Simulation summary

ScZnSn (space group Pnma, orthorhombic)
functional: GGA-PBEsol
V/N: 19.6 Å3/atom